Q: What does PBE give for ZnNa₂ (I4/mcm)?
A: The density of states within about 0.2 eV of the Fermi energy is 0.432 states/eV per atom, the modulus of rigidity (Hill average) is 7.30 GPa, the Hill Young's modulus E_H is 18.62 GPa, the elastic tensor component C11 is 21.40 GPa, the elastic tensor component C12 is 14.58 GPa and the elastic tensor component C13 is 7.19 GPa.

Q: What does r2SCAN give for TiSnPb₂O₆ (Fm3̄m) (pressure: 1.5 GPa)?
A: The calculated minimum vertical band gap is 3.128 eV.

Task: estimate the PBE result for HgGeN₂ (P3m1).
Answer: average band velocity magnitude at E_F 1.701 10⁵ m/s

Q: What does MACE-MPA-0 (machine-learned potential) give for Ti₂CaPbO₆ (P4/mmm)?
A: The enthalpy of formation is -2.84 eV per atom.

Q: What does PBEsol give for ordered MnSe₀.₅Te₀.₅ (P3m1) (remark: not the ground state)?
A: The lowest q = 0 optical phonon frequency ν_opt (minus sign if imaginary) is 26.65 1/cm.

Q: What does PBEsol give for In8P7As (Cm)?
A: The mean atomic volume is 25.9 Å3/atom.

Q: What does CHGNet 0.3.0 (machine-learned potential) give for half-Heusler BiPtLu?
A: The mean atomic volume is 24.8 Å3/atom.

Experimentally, HfSiO4 (amorphous) has a band gap of 6.0 eV.
Q: What does LDA give for HfSiO₄ (F4̄3m)?
A: The calculated band gap is 5.09 eV.